Simulation summary

At the r2SCAN+rVV10 level, CrBeCsSe3 (Cmcm, No. 63) (at T = 300 K) shows a 50% thermal conductivity accumulation frequency of 58 1/cm and a 90% thermal conductivity accumulation frequency of 149 1/cm.
According to DFT-r2SCAN, CuAl5S8 (F-43m) (at 600 K) has a 50% thermal conductivity accumulation frequency of 52 1/cm and a 90% thermal conductivity accumulation frequency of 199 1/cm.
At the DFT-r2SCAN level, VNbBaO6 (P3, No. 143) (at T = 300 K) shows a 50% thermal conductivity accumulation frequency of 50 1/cm and a 90% thermal conductivity accumulation frequency of 179 1/cm.
At the DFT-r2SCAN level, monoclinic LiYO2 (P21/c) (at 300 K) shows a 50% thermal conductivity accumulation frequency of 72 1/cm and a 90% thermal conductivity accumulation frequency of 207 1/cm.